Calculated properties

| Formula | Space group | System | measured | Theory | Remark | Result |
|---|---|---|---|---|---|---|
| Fe4 V1 | #139 | - | - | PBEsol+DMFT | - | largest lasting moment of a d shell in the paramagnet 2.041 μB; largest instantaneous moment of a d shell 2.485 μB |
| SrPtAuZn | R3m | - | - | HSE06 | without LO-TO splitting | highest zone-center phonon frequency 188 cm⁻¹ |
| Hf1 N4 Nb2 Ta1 | #25 | - | - | PBEsol | - | volume 10.9 Å³ per atom |
| Al1 Cu1 La1 | #129 | - | - | optB88-vdW | - | volume 21.3 Å³ per atom |
| Cu4 In1 Mn1 | #216 | - | - | PET-OMat-S (machine-learned potential) | without LO-TO splitting | highest zone-center phonon frequency 319 cm⁻¹ |
| Sr1 Y3 Zn2 | #123 | - | - | PBEsol | - | formation energy -0.16 eV per atom |
| CsRbBi2S4 | C2 | - | - | PET-OMat-S (machine-learned potential) | - | shear modulus (Hill average) 7.23 GPa; Young's modulus (Hill average) 18.28 GPa; Poisson's ratio (Hill average) 0.264; longitudinal speed of sound in a polycrystal 2.313 km/s; transverse speed of sound in a polycrystal 1.310 km/s; elastic Debye temperature 129.4 K |
| Au1 C2 Cu1 V4 | #187 | - | - | PET-MAD-S 1.6 (machine-learned potential) | - | bulk modulus 171 GPa |
| rock-salt MgSe | Fm-3m | +1.8% shear strain between [110] and [001] | unstrained MgSe (zincblende, F-43m): band gap = 4.0 eV | HSE03 | - | calculated smallest direct gap 3.274 eV; energy relative to the unstrained cell 0.940 meV/atom; shear stress 0.836 GPa |
| Mg3 Pt2 Rh1 | #123 | - | - | PBEsol | - | density of states within about 0.2 eV of the Fermi level 0.258 states/eV per atom |
| Bi1 Cu1 O1 Pd1 | #129 | - | - | MS-PBEl | - | volume 19.0 Å³ per atom |
| Cu2 La1 Pd1 | #160 | - | - | WC | - | calculated band gap 0.00 eV |
| Au1 La1 O2 | #166 | ε_biax = +0.5% in the (0001) plane | - | r²SCAN | - | energy relative to the unstrained cell 0.481 meV/atom; mean in-plane stress, positive in tension 0.789 GPa |
| HfTiMnPt | P4mm | - | - | r²SCAN+rVV10 | - | density of states within about 0.2 eV of the Fermi level 0.549 states/eV per atom; mean Fermi velocity 4.211 10⁵ m/s |
| CaMgZn | I4mm | - | - | HSE06 | doubtful: it relaxed to a cell whose proportions differ from the given one's by over 8% | lowest optical phonon at the zone centre (negative if imaginary) 138.0 cm⁻¹ |
| Bi1 Ga1 Ge2 Se5 | #8 | - | - | HSE06 | - | calculated band gap 1.23 eV |